Formula & Space group & Theory & Silver electric field gradient (Vzz) [×10²¹ V/m²] & EFG asymmetry (Ag) \\
\hline
Rb₃Ag₂NpBr₉ & P3̄m1 & r2SCAN+U & 1.91 & 0.04 \\